Computed values

chalcopyrite magnesium silicon diphosphide (I-42d), neutral antisite Si on the P sublattice, 32-atom cell, μi = μi(pure element) by PET-OMat-S (machine-learned potential) => defect formation enthalpy ΔHf 1.95 eV
MgCdGa4O8 (F-43m), neutral Cd-on-Ga antisite, 28-atom cell, from the pure elements by SevenNet-l3i5 (machine-learned potential) => defect formation enthalpy ΔHf 3.73 eV
rhombohedral graphite (carbon), neutral monovacancy, 32-atom cell, μi = μi(pure element) by LDA (remark: doubtful: it includes the strain energy of another functional's geometry) => defect formation enthalpy ΔHf 8.30 eV [observed: C (graphite, P63/mmc): vacancy formation energy 7 eV (experimental estimate)]
orthorhombic ZrHf3O8 (Pmmm), neutral O monovacancy (site 4 of 4), 24-atom cell, μi = μi(pure element) by SevenNet-l3i5+D3(BJ) (machine-learned potential) => defect formation enthalpy ΔHf 7.42 eV
B11 ZrAg (P4/nmm), neutral Zr vacancy, 32-atom cell, Zr-rich by PBEsol => defect formation enthalpy ΔHf 2.88 eV
trigonal Cd2SSe (P3m1), neutral S monovacancy, 36-atom cell, μi = μi(pure element) by PBEsol => defect formation enthalpy ΔHf 2.78 eV
Al (Fm-3m), neutral Al vacancy, 36-atom cell, from the pure elements by PBEsol => defect formation enthalpy ΔHf 0.71 eV [observed: Al (Fm-3m): vacancy formation energy 0.65 eV (mono-vacancy, from two-vacancy-type analysis of diffusion and concentration data)]
trigonal CaCd2Sb2 (P-3m1), neutral H interstitial, 30-atom cell, μi = μi(pure element) by SevenNet-l3i5 (machine-learned potential) => defect formation enthalpy ΔHf 0.31 eV